DFT results

an SnS-type monolayer of Si2STe (Si and S above, Si and Te below), in a form with the polar displacement along the diagonal, on its own relaxed lattice / r2SCAN (remark: not checked against measurements; the gap closes away from the polar form, so it's sensitive to the k-mesh) / energy relative to the polar form: 137.30 meV per 4-atom cell
monolayer SiS in the SnS structure, in a form that is relaxed from a start with the two planes slid opposite ways, and the metals close together between the chalcogens, on the polar form's lattice / PBEsol (remark: not checked against measurements; the gap closes away from the polar form, so it's sensitive to the k-mesh; the gap closes, so it's sensitive to the k-mesh) / energy relative to the polar form: -718.83 meV per 4-atom cell
monolayer SnSe in the SnS structure, at -1% biaxial strain, in a form that is relaxed from a start with the two planes slid opposite ways, and the metals close together between the chalcogens, on the polar form's lattice / r2SCAN (remark: not checked against measurements) / energy relative to the polar form: 187.46 meV per 4-atom cell